Computed values

## CaCdV2O7 in C2
DFT-HSE06 results
cell volume per atom: 14.5 Å^3/atom

## Sc4CoSb in C2/c
PET-OMat-S+D3(BJ) (machine-learned potential) results
remark: without LO-TO splitting
highest optical phonon frequency at Γ: 270 1/cm

## (11-20)-oriented BaZnOS surface in P3m1, slab thickness = 8.0 Å
DFT-r2SCAN results
IP: 4.54 eV

## ZrTiAs2Te2 in Imm2, neutral As_Ti center, 30-site supercell, all Δμ = 0 relative to the elemental phases
OFR2 results
remark: doubtful: it includes the strain energy of another functional's geometry
formation energy E_f: 3.92 eV

## Ca2PtAs2, (001)-cut slab, thickness ≈ 10 Å, indices referred to the ordered cell, Bi substituted for the outermost As
DFT-r2SCAN results
average DOS within approximately ±0.2 eV of the Fermi level: 0.381 states/eV per atom

## Ti2PtCuAl2 in P-6m2, Hf_Ti center, 1/16 substitution
DFT-r2SCAN results
remark: doubtful: the cells may differ in a second way, such as a distortion that only some of them made, so their differences needn't come from the stated change
average DOS within approximately ±0.4 eV of the Fermi level: 0.653 states/eV per atom

## (10-10)-oriented TaNbW4 surface in P-3m1, slab thickness = 11.7 Å
DFT-HSE06 results
electron work function: 4.19 eV

## MgIrP in Pnma, neutral P vacancy, 24-atom cell
DFT-r2SCAN results
mean radial shift ⟨Δr⟩ of the defect's first neighbours (negative if inward): -0.062 angstrom
largest displacement of a host atom: 0.494 angstrom

## (110)-oriented TiVRuSn surface in F-43m, slab thickness = 4.4 Å
r²SCAN+D3(BJ) results
net magnetic moment μ: 0.75 μB per atom

## PH4I in P4/nmm
HSE06+D3 results
theoretical band gap: 4.81 eV

## Rb2Cu2TiS4 in P42/mcm, Hf substituting for Ti, 1 in 4
DFT (LDA) results
remark: doubtful: it includes the strain energy of another functional's geometry
substitution energy E_sub: 0.06 eV

## (0001)-oriented NbNi3 surface in R-3m, slab thickness = 19.2 Å
DFT-PBEsol results
theoretical band gap: 0.00 eV